DFT results

* gaseous InMe3(py)⁻, doublet, anion of: trimethyl(pyridine)indium: ωB97X-D3(BJ) In–C interatomic distance (central atom to ligand) 2.196 Å, d(In–N) 2.193 Å, min ∠C-In-C 113 degrees, ∠(C–In–C)_max 115 degrees, minimum bond angle θ(C–In–N) 103 degrees, largest ∠C–In–N 104 degrees
* gaseous [InMeCl2]2: PBE0-D3(BJ) distance from the central In to the ligand C atom 2.123 Å, shortest In-Cl bond length (center to ligand) 2.319 Å, maximum In-Cl distance between the central atom and its ligands 2.551 Å, IAO charge on the central In 0.94 e, atoms-in-molecules (AIM) charge of the central In atom 1.48 e, central atom–central atom distance 3.582 Å
* saddle point for the gas-phase In(CH₃)₃ + Si₂H₆ → InH(CH₃)₂ + CH₃SiH₂SiH₃ ligand-exchange reaction, on the singlet potential energy surface: ωB97X-D3(BJ) length of the breaking In–C bond 2.38 Å, bond order (Mayer) of the In–C bond undergoing cleavage 0.44, length of the breaking Si–H bond 1.67 Å, bond order (Mayer) of the Si–H bond undergoing cleavage 0.53, length of the forming In–H bond 1.86 Å, Mayer bond order of the forming In-H bond 0.38
* gaseous InPh3: PBE0-D3(BJ) distance from the central In to the ligand C atom 2.144 Å, IAO charge on the central In 0.88 e, atoms-in-molecules (AIM) charge of the central In atom 1.27 e
* gaseous InMe(SMe)⁺, singlet, cation of: (methanethiolato)(methyl)indium: ωB97X-D3(BJ) In–C interatomic distance (central atom to ligand) 2.086 Å, d(In–S) 2.279 Å, bond angle ∠(C–In–S) 178 degrees
* gaseous InMe(SiMe3)⁻, singlet, anion of: methyl(trimethylsilyl)indium: ωB97X-D3(BJ) In–C interatomic distance (central atom to ligand) 2.285 Å, d(In–Si) 2.694 Å, bond angle ∠(C–In–Si) 88 degrees
* gaseous InEtCl, name: chloro(ethyl)indium: ωB97X-D3(BJ) In–C interatomic distance (central atom to ligand) 2.227 Å, d(In–Cl) 2.377 Å, bond angle ∠(C–In–Cl) 111 degrees
* gaseous InMeCl⁻, singlet, anion of: chloro(methyl)indium: ωB97X-D3(BJ) d(In–C) 2.265 Å, d(In–Cl) 2.575 Å, bond angle ∠(C–In–Cl) 92 degrees
* an intermediate of the gas-phase ligand exchange In(CH3)3 + BH3 → InH(CH3)2 + BH2CH3, singlet, with both the old and the new bonds: ωB97X-D3(BJ) In–C separation for the bond that undergoes scission in the reaction 2.53 Å, In–C Mayer BO (bond cleaved in the reaction) 0.24, B–H separation for the bond that undergoes scission in the reaction 1.31 Å, B–H Mayer BO (bond cleaved in the reaction) 0.59, In–H distance (bond formed in the reaction) 1.91 Å, MBO of the In–H bond that forms in the reaction 0.36
* gaseous InMe2Ph⁻, doublet, anion of: dimethyl(phenyl)indium: ωB97X-D3(BJ) In–C interatomic distance (central atom to ligand) 2.223 Å, min ∠C-In-C 106 degrees, ∠(C–In–C)_max 112 degrees
* gaseous InEt(hmds)⁺, singlet, cation of: (bis(trimethylsilyl)amido)(ethyl)indium: ωB97X-D3(BJ) In–C interatomic distance (central atom to ligand) 2.088 Å, d(In–N) 1.940 Å, bond angle ∠(C–In–N) 179 degrees